Simulation summary

Formula  System  Functional  Result
gaseous Y(MeCp)2  name: bis(methylcyclopentadienyl)yttrium  ωB97X-D3(BJ)  shortest Y-C distance (center to ligand) 2.607 Å; longest Y-C distance (center to ligand) 2.626 Å; MeCp-Y-MeCp angle 138 degrees
gaseous YCp2(OMe)  -  PBE0-D3(BJ)  shortest Y-C distance (centre to ligand) 2.634 Å; longest Y-C distance (centre to ligand) 2.665 Å; Y-O distance (centre to ligand) 2.014 Å; intrinsic atomic orbital charge on the central Y 1.31 e; Bader charge on the central Y 2.04 e
gaseous YCp2(SiMe3)  -  PBE0-D3(BJ)  shortest Y-C distance (centre to ligand) 2.613 Å; longest Y-C distance (centre to ligand) 2.621 Å; Y-Si distance (centre to ligand) 2.922 Å; intrinsic atomic orbital charge on the central Y 1.16 e; Bader charge on the central Y 1.88 e
gaseous YCp2H  -  PBE0-D3(BJ)  shortest Y-C distance (centre to ligand) 2.615 Å; longest Y-C distance (centre to ligand) 2.625 Å; Y-H distance (centre to ligand) 2.005 Å; intrinsic atomic orbital charge on the central Y 1.20 e; Bader charge on the central Y 1.95 e
gaseous Y(EtCp)2⁻  singlet, anion of: bis(ethylcyclopentadienyl)yttrium  ωB97X-D3(BJ)  shortest Y-C distance (center to ligand) 2.643 Å; longest Y-C distance (center to ligand) 2.682 Å; EtCp-Y-EtCp angle 133 degrees
gaseous YCp3⁺  doublet, cation of: tris(cyclopentadienyl)yttrium  ωB97X-D3(BJ)  shortest Y-C distance (center to ligand) 2.622 Å; longest Y-C distance (center to ligand) 2.647 Å; smallest Cp-Y-Cp angle 120 degrees; largest Cp-Y-Cp angle 121 degrees